First-principles data

RaHgBr4 [I4_1/amd]; r²SCAN+rVV10; E above hull 94 meV/atom; atomization energy per atom 2.82 eV per atom; density ρ 4.90 g/cm3; E_form (SOC) -1.429 eV per atom
Cu3Al [R-3m]; DFT (r2SCAN); density ρ 7.40 g/cm3
Sc3ZnAl [Cmcm]; DFT (r2SCAN); mean atomic volume 20.3 Å³/atom
Sc2Co7 [C2/m]; DFT (r2SCAN); Sc 3d contribution to N(EF) in states per eV per Sc atom 0.55; Co 3d contribution to N(EF) in states per eV per Co atom 0.85
SrFeNpO5 [C2/c]; hybrid DFT (HSE06); calculated electronic band gap 1.38 eV
SrPt3P [P4mm]; DFT (r2SCAN); mean atomic volume 18.3 Å³/atom
Ca2AgZn3 [Fmmm]; DFT (r2SCAN); enthalpy of formation -0.28 eV per atom
ScMg4Ag [P4/mmm]; DFT (r2SCAN); 3d orbital population per Sc atom (occupied states) 2.1; centre of gravity of the occupied Sc 3d states with respect to the Fermi energy -0.82 eV; 4d orbital population per Ag atom (occupied states) 9.9; centre of gravity of the occupied Ag 4d states with respect to the Fermi energy -5.41 eV
La5Sn3Se [P6_3/mcm]; DFT (r2SCAN); 5d orbital population per La atom (occupied states) 2.0; centre of gravity of the occupied La 5d states with respect to the Fermi energy -2.00 eV; 4f orbital population per La atom (occupied states) 0.1; centre of gravity of the occupied La 4f states with respect to the Fermi energy -1.45 eV; 5s orbital population per Sn atom (occupied states) 1.4; centre of gravity of the occupied Sn 5s states with respect to the Fermi energy -6.86 eV
BiAlV2O8 [P-3m1]; DFT (r2SCAN); CBM effective mass 2.00 m_e
Li2ThSnBr8 [P-1]; r²SCAN+rVV10; CBM effective mass 2.20 m_e
RhIr3Ge4 [Pm]; DFT (r2SCAN); N(EF) with SOC 0.50 per eV per atom
K2SnBi2 [C2/m]; r²SCAN+rVV10; 3p orbital population per K atom (occupied states) 6.0; centre of gravity of the occupied K 3p states with respect to the Fermi energy -15.15 eV; 5s orbital population per Sn atom (occupied states) 1.7; centre of gravity of the occupied Sn 5s states with respect to the Fermi energy -6.78 eV; 5p orbital population per Sn atom (occupied states) 2.5; centre of gravity of the occupied Sn 5p states with respect to the Fermi energy -2.37 eV
Rb2AgPbBr5 [Cmc2_1]; r²SCAN+rVV10; 6p orbital population per Pb atom (occupied states) 1.4; 4p orbital population per Br atom (occupied states) 5.6; occupied Br 4p band centre relative to the VBM -1.93 eV
CdZn2AsI3 [Pm]; r²SCAN+rVV10; energy separation ΔE to the next valence band 0.04 eV
Sr2IrN [P4/mmm]; r²SCAN+rVV10; real part of the dielectric constant at a wavelength of 633 nm 0.30; absorptive part ε2 of the complex permittivity for 633 nm light 8.2